Calculated properties

We ran PBEsol, Reuss's bound at 300 K on Zr5Sb4 (space group P6_3/mcm) and found that its PBEsol Reuss bulk modulus K_R at 300 K is 113.5 GPa.